Calculated properties

[r2SCAN+U] CoMoCl6 in C2 (remark: the magnetic order is undecided): magnetization M = 0.0 μB/atom
[r²SCAN] Ba-Mn-Pb-Bi compound Ba3Mn4Pb2Bi2 in No. 139: magnetization M = 0.0 μB/atom
[r²SCAN] K-Mg-Au compound KMg2Au3 in No. 191: magnetization M = 0.0 μB/atom
[r²SCAN] Fe6Ge5 in C2/m: magnetization M = 1.1 μB/atom
[r2SCAN+rVV10] TlCoPt3O8 (thallium cobalt platinum oxide) in No. 166: magnetization M = 0.0 μB/atom
[r²SCAN] La6Mg2As7 (lanthanum magnesium arsenide) in No. 148: magnetization M = 0.0 μB/atom
[r2SCAN+rVV10] NiMn2P3O9F3 in No. 164: magnetization M = 0.0 μB/atom
[HSEsol] Tl2TeS2 in Cmc21: magnetization M = 0.0 μB/atom
[r²SCAN] Tl2GeO3 in Pnma: magnetization M = 0.0 μB/atom
[r²SCAN] EuMg(CO3)2 in No. 148 (remark: the magnetic order is undecided): magnetization M = 0.7 μB/atom
[r²SCAN] Rb2PdTeO5 in No. 74: magnetization M = 0.0 μB/atom
[r²SCAN] Mo-Fe-Pt compound Mo13Fe3Pt16 in No. 65: magnetization M = 0.0 μB/atom